InCdTlBr6 in P312 by r2SCAN -> CBM effective mass 0.93 m₀
In2Cu2AuPdZr2 in P-4m2, on the lattice of Zr2PdNiCu2In2 by PBEsol -> calculated band gap Eg 0.00 eV
Nb2Ta2GeSi in P4mm by r2SCAN -> E_f -0.40 eV/atom
In2MgSeS3 in P1, +3.6% uniaxial strain along [100] by r2SCAN -> mean atomic volume 26.6 Å³ per atom
PbZnSr2S4 in P2/m by r2SCAN -> density ρ 4.786 g/cm³, average distance from each atom to its closest neighbor 2.710 angstrom, a-axis lattice constant 6.962 angstrom, lattice parameter b 4.231 angstrom, c-axis lattice parameter 7.137 angstrom, β angle of the conventional unit cell 108.1 °
MnTi3 in Immm by PBEsol -> bulk modulus B 145 GPa
Ta2N in P6_3/mmc, on the lattice of Mo2N by r2SCAN -> electronic DOS in a window of about ±0.2 eV centered on the Fermi energy 0.414 states/eV per atom
BSi2As in I-42d, +0.5% biaxial strain in the (100) plane by LDA (remark: without LO-TO splitting) -> highest Γ-point phonon frequency 747 cm^-1